According to DFT (PBEsol), a (110) film of Zr4FeAg (about 9 Å thick, with Ta for the outermost Zr) has a ⟨dNN⟩ of 2.577 angstrom, a distance between the outermost atomic planes of 7.671 angstrom and a distance from a substituted site to the nearest host atom in the film of 2.276 angstrom.
According to PET-OMat-S (machine-learned potential), Cr₆Ti₇ (R3̄m) has a ΔEf of 0.02 eV per atom.
At the r2SCAN meta-GGA level, the (110) surface of NbIr8 (I4/mmm) (11.6 Å film) shows an average DOS within approximately ±0.2 eV of the Fermi level of 1.067 states/eV per atom.
According to HISS, a (100)-oriented Ga₄InP₂As₃ surface (I4̄m2) (film thickness 4.0 Å) has an ionization potential of 5.93 eV.
According to vdW-DF, a (112̄0)-oriented Ge₂Si₇C surface (R3m) (film thickness 5.6 Å) has a work function φ of 4.94 eV.
At the HSE03 level, a (100)-oriented AlAg₂BSe₄ surface (I4̄) (film thickness 8.6 Å) shows an ionization potential of 5.91 eV.
According to r2SCAN+rVV10, a neutral vacancy on the germanium sublattice (V_Ge) (site 5 of 6) in Sn₂Ge₆Se₇Te (Pm) (32-atom host supercell, chemical potentials taken from the elemental phases) (remark: doubtful: the cells may differ in a second way, such as a distortion that only some of them made, so their differences needn't come from the stated change) has a formation energy of 1.99 eV.
At the rev-vdW-DF2 level, CrSb3S8 (R-3m) shows a calculated band gap of 0.00 eV.
According to r2SCAN meta-GGA, a (100) surface slab of ZnRhSr (thickness t ≈ 9 Å (ordered-cell indices), Ru substitution at the outermost Rh sites) has an average DOS within approximately ±0.2 eV of the Fermi level of 0.476 states/eV per atom, a spin polarization near the Fermi level of 32.55 % and a maximum spin magnetic moment on a single atom of 0.908 Bohr magnetons.
According to MACE-MPA-0 (machine-learned potential), ZrHfCS (R3m) has a ΔEf of -1.35 eV per atom.
At the HSE06 hybrid DFT level, the (11-20) surface of BaPdO3 (P63mc) (8.5 Å film) shows a surface energy per unit area of 0.74 J m-2.
According to r2SCAN+SOC, As substituting for Sn (site 1 of 4) in Sn2Ge3 (Cm) (1 in 12) has an average DOS within approximately ±0.4 eV of the Fermi level of 0.155 states/eV per atom.
At the DFT (PBEsol) level, Hf2FeIr (P4/mmm) shows an average DOS within approximately ±0.4 eV of the Fermi level of 0.610 states/eV per atom, a spin polarization near the Fermi level of 33.18 % and a maximum spin magnetic moment on a single atom of 1.036 Bohr magnetons.
At the r2SCAN meta-GGA level, beta-MoMgO₄ shows a cell length a of 10.29 angstrom, a unit-cell parameter b of 9.277 angstrom, a length of lattice vector c of 7.041 angstrom and an angle between the a and c axes of the conventional cell of 107.1 deg.
At the r2SCAN+SOC level, a (110)-oriented half-Heusler PdMgSb surface (film thickness 11.1 Å) shows an average DOS within approximately ±0.2 eV of the Fermi level of 0.373 states/eV per atom.
At the r2SCAN meta-GGA level, an antimony-on-magnesium substitution (Sb_Mg) in MoSc₂MgO₆ (R3) (on 1 of 4 sublattice sites) shows a calculated largest energy gap near the Fermi level of 0.919 eV and a calculated E_gap (HOMO-LUMO) of 0.000 eV.